Computed values

| formula | symmetry | system | theory | work function [eV] | experiment |
|---|---|---|---|---|---|
| terbium cobalt phosphide TbCo2P | Pnma | (021) slab, spin polarization neglected | DFT-r2SCAN | 3.36 | - |
| intermetallic Mg12Zn7Al2 | P-3 | (2-1-11) slab | DFT-r2SCAN | 3.98 | - |
| calcium zirconium oxide CaZr2O2 | R-3m | (0001) slab | DFT-r2SCAN | 3.54 | - |
| niobium tungsten telluride Nb5WTe4 | Cmmm | (010) slab | r2SCAN+rVV10 | 3.91 | - |
| tin telluride SnTe2 | P-3m1 | (01-12) slab | DFT-r2SCAN | 5.38 | - |
| FeCo5Al4 | P4/mmm | (105) surface | DFT-r2SCAN | 4.79 | - |
| ZrAu | P4/mmm | (001) surface | DFT-r2SCAN | 4.43 | - |
| intermetallic Ba3Pt7Au8 | Cmmm | (010) slab | DFT-r2SCAN | 3.94 | - |
| Mg2FeIr2 | C2/m | (001) surface | DFT-r2SCAN | 3.66 | - |
| intermetallic ScGa3Al2 | P-3m1 | (0001) slab | DFT-r2SCAN | 4.00 | - |
| Th2GeSe | I41/amd | (001) slab | r2SCAN+rVV10 | 3.22 | - |
| thorium manganese boride ThMnB2 | Pnma | (112) slab | DFT-r2SCAN | 3.33 | - |
| TlLa3Hf5Se3S10 | C2/m | (001) slab | DFT-r2SCAN | 3.23 | - |
| MnNi2 | C2/m | (110) surface | DFT-r2SCAN | 4.29 | - |
| intermetallic Sc5Rh2 | C2/c | (312) slab | DFT-r2SCAN | 3.36 | - |
| zirconium nickel silicide Zr3NiSi3 | C2/m | (113) slab, spin polarization neglected | DFT-r2SCAN | 4.21 | - |
| NaCl-type HfC | - | (100) slab | DFT-PBEsol | 4.22 | work function 3.26 eV (single crystal, (100) face, cold field emission tip, from FN slope and energy distribution, field emission FN plot) |
| intermetallic LaIn3 | Pm-3m | (211) slab | DFT-r2SCAN | 3.58 | - |
| intermetallic Pt8Al | C2/m | (310) slab | DFT-r2SCAN | 5.14 | - |
| Ba3Pt2Bi7 | P2/m | (22-1) surface | r2SCAN+rVV10 | 3.52 | - |
| scandium titanium nitride Sc2TiN3 | P4/nmm | (110) slab | DFT-r2SCAN | 2.52 | - |
| barium platinum antimonide BaPtSb | P63/mmc | (10-14) slab | DFT-r2SCAN | 3.56 | - |
| intermetallic LiScNbAl | F-43m | (110) slab | DFT-r2SCAN | 3.84 | - |
| zirconium titanium nitride ZrTi2N3 | Immm | (103) slab | DFT-r2SCAN | 2.44 | - |